With rev-vdW-DF2, we obtain for Ru(PF$_{3}$)$_{3}$ on CsCl-structured RuSi(110), mixed Ru/Si termination a shortest adsorbate-to-substrate Ru–Si bond distance of 2.46 Å, a minimum Ru-Ru bond length between adsorbate and surface of 3.00 Å, a length of the longest Ru-P bond within the adsorbed species of 2.22 Å and a length of the longest F-P bond within the adsorbed species of 1.59 Å.